First-principles data

HSE06 predicts that monoclinic Hg2CdTe3 in Cc has a theoretical VBM–CBM gap of 0.47 eV.